According to HISS+SOC, the (010) surface of Y2IrNi (P21/m) (4.1 Å film) (remark: doubtful: it includes the strain energy of another functional's geometry) has a γ_surf of 1.4 J/m².
According to r²SCAN+D3(BJ)-ATM, Rb2PdSSe (Cmc21) (remark: doubtful) has a hole effective mass (harmonic mean over directions) of 1.482 m_e.
According to HSE06, the (10-10) surface of Mg3La3Pd2In (P-62m) (13.0 Å film) has a density of states within about 0.2 eV of the Fermi energy of 0.674 states/eV per atom.
According to SCAN, a neutral lithium-site vacancy (VLi) (6-fold site) in Li4CdP2 (No. 166) (28-site supercell) (remark: doubtful) has a total spin moment m_s of the cell of 0.261 μB and a largest local spin magnetic moment μ_spin of 0.036 μB.
At the r²SCAN+rVV10 level, V substituting for Ga (site 2 of 2) in gamma-GaSe (R3m) (12.5% V) shows a total spin moment m_s of the cell of 2 μB and a largest local spin magnetic moment μ_spin of 1.919 μB.
According to MACE-MPA-0 (machine-learned potential), ordered Zn0.25Hg0.75Se (No. 8) has a bulk elastic modulus of 42 GPa.
According to LDA, substitutional gallium on the zinc site (GaZn) (site 3 of 3) in SrZn11 (No. 141) (substitution level 1/22) has a density of states within about 0.4 eV of the Fermi energy of 0.216 states/eV per atom.
At the PBEsol+U level, the (100) surface of TiRuO3 (P21/m) (10.4 Å film) (remark: doubtful: it includes the strain energy of another functional's geometry) shows a γ_surf of 1.3 J/m².
At the AM05 level, substitutional arsenic on the sulfur site (AsS) in Y2S2Se (No. 71) (substitution level 1/14) (remark: doubtful: it includes the strain energy of another functional's geometry) shows an energy of substitution of 3.2 eV.
According to r²SCAN, Pb substituting for Al in Ga4AlAs5 (I-4) (1 in 4) (remark: doubtful) has an energy of substitution of 2.2 eV.
At the PBEsol level, CuInSn2 (No. 123) shows a density of states within about 0.2 eV of the Fermi energy of 0.434 states/eV per atom.
According to PET-OMat-S (machine-learned potential), a neutral Cu-on-Sb antisite in Cs4RbCuSb2 (R-3m) (32-atom cell, from the pure elements) has an E_form of 3.0 eV.
According to optPBE-vdW, substitutional gallium on the tin site (GaSn) (next to 2 Ag, 6 Cu and 4 Ni) in Ni4AgCu4Sn3 (No. 8) (substitution level 1/9) has a density of states within about 0.4 eV of the Fermi energy of 0.524 states/eV per atom.
At the WC level, a neutral Al-on-Cr antisite in CrCuAl2 (P4/mmm) (32-atom cell) shows a density of states within about 0.4 eV of the Fermi energy of 0.554 states/eV per atom, a DOS spin polarization near E_F of -1.95 %, a total spin moment m_s of the cell of 11.62 μB and a largest local spin magnetic moment μ_spin of 1.900 μB.
At the r²SCAN level, Zr5Ag(101) (No. 123) (12.2 Å slab) shows an electron work function of 3.4 eV.
According to vdW-DF2, Rb2ZnGe(010) (No. 63) (19.6 Å slab) has an electron work function of 2.0 eV.
According to r²SCAN, Mg5Pt2 (No. 15) has a unit-cell parameter a of 14.06 Å, a unit-cell parameter b of 5.001 Å, a c lattice constant of 7.610 Å, a mass density of 6.439 g/cc, a mean nearest-neighbour distance of 2.688 Å and a cell angle beta (conventional cell) of 99.39 °.
At the r²SCAN+D3(BJ)-ATM level, ordered Mg0.5Cd0.25Zn0.25O(100) (No. 121) (7.1 Å slab) shows a γ_surf of 2.7 J/m².
According to r²SCAN, substitutional molybdenum on the copper site (MoCu) in orthorhombic copper germanium selenide (No. 44) (x_Mo = 25%) has a unit-cell parameter a of 3.973 Å, a unit-cell parameter b of 12.16 Å, a c lattice constant of 5.754 Å, an avg. dopant–NN distance (4 neighbors) of 2.389 Å and a ΔV/V (per-atom volumes) of 7.366 %.
According to PBEsol, SrHOI (No. 12) has a Voigt–Reuss–Hill shear modulus of 8.41 GPa, an E_Hill of 22.66 GPa and a Voigt-Reuss-Hill Poisson ratio ν_VRH of 0.348.
According to r²SCAN+rVV10, a neutral calcium-site vacancy (VCa) in Ca2LaCu4Ga2 (No. 12) (27-atom supercell, referenced to the pure elements) has an E_form of 2.3 eV.
According to rev-vdW-DF2, a (110)-oriented surface of MgGeN2 (magnesium germanium nitride) (No. 122) (10.0 Å slab) (remark: doubtful: it includes the strain energy of another functional's geometry) has a γ_surf of 2.0 J/m².
According to HSE06, a neutral Se-on-S antisite in a sheet of In3GaSe3S (32-atom cell) has a calculated largest energy gap near the Fermi level of 2.372 eV and a calculated HOMO-LUMO gap of 2.372 eV.
According to PBEsol, a neutral cesium-site vacancy (VCs) (16-fold site) in Cs4BeP2 (No. 166) (28-atom supercell, referenced to the pure elements) has an E_form of 1.6 eV.
At the r²SCAN level, Sr2LaAl2Ge4 (No. 12) shows a density of states within about 0.4 eV of the Fermi energy of 0.374 states/eV per atom and an excess enthalpy over a mechanical mixture of C2/m Sr3Al2Ge4 and C2/m La3Al2Ge4 of 37.01 meV per atom.
At the BLYP level, ScPdCuSn(110) (No. 216) (6.8 Å slab) (remark: doubtful: it includes the strain energy of another functional's geometry) shows a γ_surf of 0.8 J/m².
At the mBEEF level, substitutional silicon on the germanium site (SiGe) in Nb4GeC2Sb (No. 187) (substitution level 1/4) shows a density of states within about 0.4 eV of the Fermi energy of 0.446 states/eV per atom.
According to HSE06, substitutional silver on the nickel site (AgNi) in Ni2AuSn4 (No. 166) (substitution level 1/8) has an energy of substitution of 1.3 eV.
At the optB88-vdW level, the (110) surface of Rb2LaOsO6 (Fm-3m) (12.1 Å film) (remark: doubtful: it includes the strain energy of another functional's geometry) shows a γ_surf of 1.0 J/m².
At the r²SCAN level, a neutral Mn interstitial in La2Zn3MnGe4 (P-4m2) (30-atom cell, from the pure elements) shows an E_form of 2.2 eV.
At the MACE-MPA-0 (machine-learned potential) level, W4C3Si (No. 194) shows a Voigt–Reuss–Hill shear modulus of 80.20 GPa, an E_Hill of 219.4 GPa, an elastic stiffness c11 of 383.2 GPa, an elastic stiffness c12 of 188.9 GPa, an elastic stiffness c13 of 237.7 GPa and an elastic stiffness c33 of 400.9 GPa.
According to r²SCAN, a neutral native niobium interstitial (Nb_i) in YNb2Ru3 (No. 123) (24-site supercell) has a density of states within about 0.4 eV of the Fermi energy of 0.729 states/eV per atom.